ScIrH6 (R-3m)
functional: r2SCAN
first-stage gravimetric H2 release capacity: 1.24 %

MgBe2H6 (P21)
functional: r2SCAN
first-stage gravimetric H2 release capacity: 8.33 %

LaY2H6 (I4/mmm)
functional: r2SCAN
first-stage gravimetric H2 release capacity: 0.62 %

MgNiH3 (Pm-3m)
functional: r2SCAN
first-stage gravimetric H2 release capacity: 0.78 %

LaY3H6 (R-3m)
functional: r²SCANh
first-stage gravimetric H2 release capacity: 0.12 %

NaFeAlH6 (F-43m)
functional: r2SCAN
first-stage gravimetric H2 release capacity: 3.60 %

PrY3H6 (P-3m1)
functional: r²SCANh
first-stage gravimetric H2 release capacity: 1.46 %

MgBeH4 (Cmcm)
functional: r²SCANh
first-stage gravimetric H2 release capacity: 5.40 %

NaCoH4 (P4/mmm)
functional: r2SCAN
first-stage gravimetric H2 release capacity: 2.35 %